Computed values

Within PET-MAD-S 1.6 (machine-learned potential), Li6MoO6 (R-3) (remark: without LO-TO splitting) is found to have a highest optical phonon frequency at Γ of 780 cm-1.

Ag2CuSn (Pmm2) was studied in r²SCAN, where its formation energy from the elements equals 0.08 eV/atom.